ZrSi₂ (Cmcm), Bi impurity, Δμi ≤ 0 and vacancy E_f ≥ 0 as the only bounds on the rich limits, no limits from other compounds
functional: r2SCAN meta-GGA
remark: this method missed its lab check
equilibrium activation energy of diffusion by Si vacancies, from its most stable site (Zr-rich): 0.68 eV
equilibrium activation energy of diffusion by Si vacancies, from its most stable site (Si-rich): 1.47 eV

adsorbate-free Ta(110) surface, ordered monolayer of the phosphonic acid C6H6F9O3P (R-PO(OH)2 → RPO3H* + ½ H2, R = 1H,1H,2H,2H-perfluorohexyl), 3.72 molecules/nm², 2 per cell
functional: BEEF-vdW on rev-vdW-DF2 geometries
remark: this kind of calculation missed its lab check; such changes were mostly too negative
change in work function on coating: -0.29 eV

NbAl₃ (I4/mmm), vacancy-mediated migration of tantalum, substitutional on the Al site, paired with V_Al
functional: optB86b-vdW on r2SCAN geometries
remark: not checked against measurements; an upper bound; activation energies built on it missed their lab check
migration barrier (within the (001) plane): 1.20 eV
upper bound on the migration barrier (in all three dimensions): 1.71 eV
top of the highest hop in which the guest moves (above the lowest guest-vacancy pair): 1.04 eV

C (Fd3̄m), substitutional tin adjacent to a single vacancy, charge +1, spin 1/2, about C2h symmetry, nucleus: C with 4 C at 1.52 to 1.55 Å, 2.41 Å from the atom with the most spin, mean of 4 alike
functional: r2SCAN on HSE06 geometries
net spin on the atom (in its Voronoi cell): 0.017 electrons

a-InGaZnO₄ (6.9 OH/nm²), reaction O-H* + GaEt3 → O-GaEt2* + C2H6 (first ligand exchange), calculated in a cell of 1.16 square nanometers
functional: transition-state theory on rev-vdW-DF2//r2SCAN+rVV10
remark: r2SCAN+rVV10 missed its lab check on barriers; one patch of a glass that a learned potential made
log10 of the rate constant of crossing the barrier in s⁻¹ (from the adsorbed state, 100 °C): 7.3
log10 of the rate constant of crossing the barrier in s⁻¹ (from the adsorbed state, 200 °C): 8.4
log10 of the rate constant of crossing the barrier in s⁻¹ (from the adsorbed state, 300 °C): 9.1
log10 of the rate constant of crossing the barrier in s⁻¹ (from the adsorbed state, 400 °C): 9.6

indium gallium oxide (amorphous, 1 In per 2 Ga), O atom (bonded to 3 In and 1 Ga; 3.26 Å from the defect) at an O vacancy holding two H (charge +2; as one H on metal and a hydroxyl; the missing O was bonded to 2 In and 1 Ga; nearest metals Ga at 1.9 Å, In at 2.3 Å, In at 2.4 Å, In at 3.4 Å and Ga at 3.5 Å)
functional: r2SCAN meta-GGA
remark: such values missed their lab check; a learned potential made the glass; includes a lasting rearrangement of the glass
quadrupole coupling C_Q of ¹⁷O: 2.74 MHz
field-gradient asymmetry η: 0.63

Mo₃Al (Pm3̄n), suspended 0.44 nm diameter [110]-oriented nanowire, 7-atom Al₂Mo₅ repeat unit
functional: PBEsol on rescaled r2SCAN geometries
remark: not checked against measurements
excess energy over the bulk crystal (0 K, surplus atoms referred to Al metal): 2.601 eV/atom
excess energy per nominal surface area (0 K, surplus atoms referred to Al metal): 3.06 J/m²

θ-Al2O3 (C2/m), F on O's site next to Hf on Al's site, charge -1, spin 1/2, on the O site with 3 Al at a mean 1.83 Å and the Al site with 6 O at a mean 1.93 Å, about C1 symmetry, nucleus: Al with 3 O at 1.80 to 1.89 Å, 2.8 Å from the atom with the most spin
functional: HSE06 hybrid DFT
remark: the isotropic part lacks core polarization
principal ²⁷Al hyperfine value (smallest in size): -4.02 MHz
principal ²⁷Al hyperfine value (middle in size): 5.96 MHz
principal ²⁷Al hyperfine value (largest in size): 36.5 MHz

gas-phase reaction Hf(CH3O)(MeCp)2(CH3) + cyclo[CH2SiH2CH2SiH2] → Hf(CH2SiH2CH2SiH2OCH3)(MeCp)2(CH3), second reactant: a molecular model of a carbosilane ring of two Si; surface modeled: a low-k organosilicate
functional: transition-state theory with Eckart tunneling on PW6B95-D3(BJ)//ωB97X-D3(BJ)
remark: not checked against measurements; part of the path wasn't followed, so the barrier may be higher
log10 of the rate constant in cm³ molecule⁻¹ s⁻¹ (100 °C, high-pressure limit): -26.6
log10 of the rate constant in cm³ molecule⁻¹ s⁻¹ (200 °C, high-pressure limit): -24.7
log10 of the rate constant in cm³ molecule⁻¹ s⁻¹ (300 °C, high-pressure limit): -23.4
log10 of the rate constant in cm³ molecule⁻¹ s⁻¹ (400 °C, high-pressure limit): -22.5

gas-phase dissociative ionization e⁻ + PH2(SMe) → PH2 + SMe⁺ (rearranged) + 2 e⁻
functional: B2GP-PLYP-D3(BJ)//ωB97X-D3(BJ)
remark: not checked against measurements
thermochemical threshold energy at 0 K: 10.55 eV

NiSi₂ (Fm3̄m), vacancy-mediated migration of rhodium, substitutional on the Ni site, paired with V_Ni
functional: optB86b-vdW on r2SCAN geometries
remark: the same calculation in r2SCAN missed its lab check; an upper bound
activation energy of diffusion at a fixed vacancy concentration: 3.68 eV

indium zinc oxide (amorphous, 5 In per 1 Zn), O atom (bonded to 4 In at 2.07 to 2.37 Å), non-defective cell, melt-quench realization 4
functional: r2SCAN meta-GGA
remark: such values missed their lab check; a learned potential made the glass
quadrupole coupling C_Q of ¹⁷O: 2.21 MHz
field-gradient asymmetry η: 0.58

alpha-Ge, interstitial vanadium, at the measured lattice, charge +2, spin 3/2, about Td symmetry, nucleus: Ge with 4 Ge at 2.44 to 2.52 Å and 1 V at 2.58 Å, 2.58 Å from the atom with the most spin, mean of 4 alike
functional: r2SCAN on HSE06 geometries
remark: the isotropic part lacks core polarization
isotropic ⁷³Ge hyperfine coupling a: 4.79 MHz
axial ⁷³Ge hyperfine coupling b (A∥ = a + 2b): 0.20 MHz

HfO2 (Pca21), F on O's site next to interstitial H, charge -2, at a 3-fold site of O, C1 symmetry, local vibrational mode: the 3rd highest of 3
functional: PBEsol at r2SCAN's lattice
harmonic wavenumber (96-site cell, one k-point): 834 cm-1

the gas-phase dissociative ionization e⁻ + SnCl3(NCO) → SnCl2(NCO)⁺ + Cl + 2 e⁻
functional: CCSD(T)//ωB97X-D3(BJ)
remark: not checked against measurements
thermochemical threshold energy at 0 K: 12.22 eV

SiO₂/Si₃N₄ interface, Si atom (bonded to 3 O at 1.65 to 1.67 Å and 1 Si at 2.38 Å; 1.4 Å from the defect's centre; 1.6 Å into the amorphous SiO2 from the interface) at an O vacancy (charge 0; 0.4 Å into the amorphous SiO2 from the interface) in a stack
functional: HSE06 ΔSCF
remark: atoms' shifts narrowly missed their lab check; one small model of the interface; the frozen core made Si's shifts 12% too large in test molecules; includes this model's interface dipole
core-level Si 2p binding-energy shift (relative to the mean line inside the amorphous Si3N4 without the defect): 1.10 eV

a-InGaZnO (In:Ga:Zn = 3:2:1), In atom (bonded to 6 O; 3.47 Å from the defect) at interstitial H (charge -1; as a hydroxyl; nearest metals Ga at 2.6 Å, In at 2.7 Å, In at 2.8 Å, In at 3.0 Å and In at 3.4 Å)
functional: LAK on r2SCAN geometries
remark: such values missed their lab check, which had only other elements; a learned potential made the glass; it may ionize in a larger cell; metals trap two of the electrons, and in HSE06 such forms are almost never as stable as charge +1
quadrupole coupling C_Q of ¹¹⁵In: -230 MHz

cubic Sc₂O₃ (Ia3̄), interstitial phosphorus, at the lowest point of the migration energy curve
functional: r2SCAN meta-GGA
remark: a rival form or path lies close; not checked against measurements
lowest principal value of the elastic dipole (positive if it expands the crystal) (charge -1, Fermi level at the valence band top): 8.2 eV
middle principal value of the elastic dipole (positive if it expands the crystal) (charge -1, Fermi level at the valence band top): 19.0 eV
highest principal value of the elastic dipole (positive if it expands the crystal) (charge -1, Fermi level at the valence band top): 33.6 eV

H/Si(001)-(2×1) (fully covered apart from the reacting sites), band of the Si-Cl stretch of Cl bonded to Si (one mode per cell) at the reacting site before the step Cl* + H* → HCl(g) (with both atoms from the first of two neighbouring top atoms that aren't dimerised (SiH-Cl and GeH-H); each site atom also has an outer H), cell covering 2.4 square nanometres
functional: r2SCAN+rVV10
mean length of the stretching bonds: 2.072 Å
Cartesian force constant between the bond's two atoms (along the bond): 13.7 eV/Å²

O-vacancy–2H complex near the interface of an Al₂O₃ overlayer on Al₀.₂₅Ga₀.₇₅N(0001), interface 1, Al₀.₂₅Ga₀.₇₅N (0001) (Ga face)/amorphous Al₂O₃, d = 0.8 Å into the Al₂O₃
functional: HSE06 hybrid DFT
remark: one site in one model; not checked against measurements
binding energy (positive if bound) relative to 2 separate atoms of interstitial H 4.8 Å into the amorphous Al2O3 (Fermi level at the CBM of Al0.25Ga0.75N): 0.23 eV

the aqueous cleavage of the Si-Si bond of SiH2-Si on an edge of a ten-atom cage cut from silicon and capped with H, as on a (100) face (a cluster model of silicon) by HF, 3 further explicit waters, etchant at 1 mol/L, associative path
functional: ωB97M-V/SMD//B3LYP-D4
remark: this method missed its lab check; rough, as its top isn't a saddle
gas-phase electronic part of the Gibbs energy barrier at 25 °C: 103.0 kJ/mol
continuum solvation part of the Gibbs energy barrier at 25 °C: -66.0 kJ/mol
zero-point part of the Gibbs energy barrier at 25 °C: 6.0 kJ/mol
thermal enthalpy part of the Gibbs energy barrier at 25 °C: 1.7 kJ/mol
entropic (-TΔS) part of the Gibbs energy barrier at 25 °C: 49.3 kJ/mol

a-InGaZnO (In:Ga:Zn = 2:3:1), Ga atom (bonded to 5 O; to 4 O without the defect; 3.72 Å from the defect) at interstitial H (charge +1; as a hydroxyl; nearest metals Ga at 2.5 Å, In at 2.7 Å, In at 2.9 Å, Zn at 3.1 Å and Ga at 3.1 Å)
functional: LAK on r2SCAN geometries
remark: such values missed their lab check; a learned potential made the glass
quadrupole coupling C_Q of ⁷¹Ga: 10.9 MHz

(101̄0) face of AlN whose topmost Al atoms each carry one NH₂ and whose topmost N atoms each carry one H, band of the antisymmetric N-H stretch of hydrogen-bonded NH2 bonded to Al and Hf (one mode per cell) at the reacting site after the step N-H* + N-Hf(NH2)3* → (N)2Hf(NH2)2* + NH3 (earlier: HfCl4 binds at N-H and loses Cl as HCl, then NH3 replaces the grafted group's Cl with NH2, releasing HCl (three times)), cell covering 0.9 square nanometres
functional: GGA-PBEsol
remark: the product may have lower forms
harmonic wavenumber: 3256 cm-1

RuSi (Pm3̄m), vacancy-mediated migration of gold, substitutional on the Si site, paired with V_Si
functional: RPBE on r2SCAN geometries
remark: not checked against measurements; may not be converged with the cell's size
solute-vacancy binding energy (positive if they attract): -0.05 eV

CoAl (Pm-3m), in biaxial tension in (110), equal strains in the plane, free along its normal
functional: r2SCAN meta-GGA
remark: run without spin, though a magnetic state lies lower at the highest stress
strain energy (at 12% biaxial strain): 297.7 meV/atom
strain energy (at 13.1% biaxial strain): 340.9 meV/atom
strain energy (at 14% biaxial strain): 375.6 meV/atom
strain energy (at 15% biaxial strain): 413.9 meV/atom
strain energy (at 16% biaxial strain): 451.2 meV/atom

(0001) surface of β-Si₃N₄ bearing 6.0 NH₂ and 6.0 NH per square nanometer, band of the Si-N stretch of NH2 bonded to Si (2 modes per cell) at the reacting site before the step N-H* + SiMe3Cl → N-SiMe2Cl* + CH4, cell covering 1.5 square nanometres
functional: HSE06-D3(BJ)
remark: not checked against measurements
infrared intensity (per cell, field normal to the surface): 46 km/mol

an antiparallel bilayer of H-WTe2 on HfS2 sliding from AbC AcA to AbC BaB stacking, sites lettered from the bottom, anions in capitals, strained to a common lattice
functional: r2SCAN+rVV10
remark: not checked against measurements
lattice constant: 3.582 Å
biaxial strain of the HfS2 layer: -1.23 %
biaxial strain of the H-WTe2 layer: 1.18 %

decomposition of SiH₃CH₃* to SiH₂CH₃* + H* over silicon-terminated Mo₃Si(110) with preadsorbed bromine (7.4 atoms/nm²), 1.35 nm² of surface per periodic cell
functional: harmonic transition-state theory on RPBE//rev-vdW-DF2
remark: the layer rearranges into a higher form than its reference, and a lower one may exist; the reactant is unbound in this method, so this means little
log10 of the forward rate constant in s⁻¹ (200 °C): -8.1
log10 of the forward rate constant in s⁻¹ (300 °C): -4.8
log10 of the forward rate constant in s⁻¹ (400 °C): -2.5

O atom in an interstitial position near the boundary between monoclinic HfO₂(001) and amorphous SiO₂, 2.2 Å into the monoclinic HfO2 from interface 1, bonded to 2 Hf + 1 O at charge +2, bonded to 2 Hf + 1 Si at charge -2
functional: HSE06 hybrid DFT
remark: one site in one model; its depth differs with its charge
net spin moment (charge state +2): 2 μB
length of the O atom's shortest bond, to O (charge state +2): 1.190 Å
intrinsic atomic orbital (IAO) charge of the O atom (charge state +2): -0.02 e
largest Hirshfeld spin of one atom, on O (charge state +2): 1.00 μB

vitreous Hf₂Si₂O₅N₂, one Ar atom
functional: PBE0-D3(BJ) on r2SCAN+rVV10 geometries
remark: not checked against measurements; a learned potential made the glass; in some cells the energy may include a settling of the glass
solution energy at the lowest site (from the free gas, negative if bound, median over 5 cells): 0.22 eV

ruthenium substituted for scandium at the coincidence-site-lattice (CSL) interface of Al₃Sc(111) and Ti(0001), most stable site, one solute atom per 0.87 nm², matched at 1:4 surface cells, rotated by 0°, Ti strained by -1.6% and -1.6%
functional: r2SCAN meta-GGA
remark: an idealized interface, with no sites tried inside the Ti
shortest Ru-Al distance from the solute: 2.54 Å
shortest Ru-Ti distance from the solute: 3.25 Å
Hirshfeld magnetic moment of the Ru solute: 0.00 μB
Voronoi volume of the Ru solute: 15.7 Å³

4H-SiC, antisite carbon on the silicon sublattice adjacent to nitrogen incorporated on the carbon sublattice, most stable geometry for each charge state
functional: HSE06 hybrid DFT
remark: not checked against measurements
transition level above valence band (+1/0): 1.75 eV
pressure coefficient of the transition level's height above the valence band (+1/0): 7 meV/GPa
pressure coefficient of the transition level's depth below the conduction band (+1/0): -5 meV/GPa